compound & case & theory & remark & ¹⁷O NMR quadrupolar coupling parameter C_Q [MHz] \\
\hline
amorphous InGaZnO4 (a-InGaZnO4) & O atom (bonded to 2 Ga and 1 Zn; 2.80 Å from the defect) at an O vacancy holding two H (charge 0; as two H on metals; the missing O was bonded to 1 Ga and 3 Zn; nearest metals Zn at 1.7 Å, Zn at 1.9 Å, Zn at 2.5 Å, Ga at 3.1 Å and In at 3.4 Å) & HSE06 on r2SCAN geometries & such values missed their lab check; a learned potential made the glass & 3.41 \\